## YCuCoP₂ [I-4m2, No. 119], uniaxially strained by -4.5% along [001]
PW91 results
density of states N(E) averaged over approximately EF ± 0.2 eV: 0.360 states/eV per atom